Computed values

At the GGA-PBE level, ordered InP₀.₅As₀.₅ (space group I4̄2d, #122) (+0.5% uniaxial strain along [001]) shows a V/N of 28 Å^3/atom.
According to LDA, Ga₃In₃NAs₅ (space group Pm, #6) (+0.8% uniaxial strain along [001]) has a V/N of 23 Å^3/atom.